Simulation summary

* Ba6V2O11 (space group Pm, #6): r2SCAN density ρ 5.74 g/cc, formation energy ΔE_cp relative to the most competing phases 150 meV per atom, atomization energy per atom 5.65 eV atom⁻¹
* Sc2Cl3 (space group Pbam, #55): r2SCAN density ρ 2.34 g/cc, formation energy ΔE_cp relative to the most competing phases -22 meV per atom, atomization energy per atom 4.43 eV atom⁻¹
* BeTe (space group F-43m, #216): PBE density ρ 4.99 g/cc, formation energy ΔE_cp relative to the most competing phases -362 meV per atom, atomization energy per atom 3.44 eV atom⁻¹; vs measured: density 5.09 g/cm³ (zincblende, calculated density), cohesive energy 661 kJ/mol (heats of formation)
* Sn2VWO6 (space group P1, #1): r2SCAN+rVV10 density ρ 6.32 g/cc, formation energy ΔE_cp relative to the most competing phases 73 meV per atom, atomization energy per atom 5.74 eV atom⁻¹